Computed values

[r2SCAN+rVV10] tetragonal P42/nmc Hf₀.₅Zr₀.₅O₂ co-doped with Al on 3.12% of cation sites and H on 1.56% of anion sites, fully relaxed Zr₁₆Hf₁₅AlO₆₃H supercell, one special quasi-random structure (remark: the cell is held, and may deform if free): mean Z* of Al = 3.23 e, mean Z* of Hf = 5.28 e, mean Z* of Zr = 5.38 e, mean Z* of O = -2.66 e, mean Z* of H = -0.96 e